At the DFT-r2SCAN level, stibiotantalite (TaSbO4) shows an enthalpy of formation of -2.43 eV atom⁻¹. At the DFT-r2SCAN level, Ge2O3 [R-3] shows an enthalpy of formation of -1.56 eV atom⁻¹. According to DFT-HSE06, Sc2TiO5 [P21/c] has an enthalpy of formation of -3.57 eV atom⁻¹. At the HSEsol level, BaCd17Zn18Se36 [I-42m] shows an enthalpy of formation of -0.81 eV atom⁻¹. According to OFR2, RhPtSb2 [Pmma] has an enthalpy of formation of -0.44 eV atom⁻¹. In experiments on V2O5 (Pmmn), the formation enthalpy is -373 kcal/mol (298 K). At the r2SCAN+U level, V2O5 [Pnnm] shows an enthalpy of formation of -2.28 eV atom⁻¹. According to DFT (LDA), Y7ThB16 [P6/mmm] has an enthalpy of formation of -0.60 eV atom⁻¹. At the DFT-r2SCAN level, SrTi3SiN2 [P4/nmm] shows an enthalpy of formation of -1.33 eV atom⁻¹. At the DFT-r2SCAN level, W24Mo3TcGeAs [P4mm] shows an enthalpy of formation of -0.01 eV atom⁻¹. According to DFT-r2SCAN, CsScAu2Sb2 [P63/mmc] has an enthalpy of formation of -0.69 eV atom⁻¹. According to DFT-r2SCAN, Tl2InAlP4 [I-4] has an enthalpy of formation of -0.20 eV atom⁻¹. At the DFT-r2SCAN level, Hf8In4N5 [P-6m2] shows an enthalpy of formation of -1.22 eV atom⁻¹.